DFT results

bare non-crystalline Al<sub>2</sub>O<sub>3</sub>, surface Al atom (bonded to 4 O, and to Cl of the adsorbate; 1.0 Å below the adsorbate-free surface's top heavy atom) beside intact adsorbed ZrCl4, surface concentration Γ = 0.90 nm⁻² / r²SCAN+rVV10 (remark: one small patch, and a learned potential made the glass; at best metastable, as a reacted form is lower) / shortest Al–O bond 1.76 Å / largest bond length d(Al–O) 1.98 Å / Al–Cl bond length to the adsorbate 2.33 Å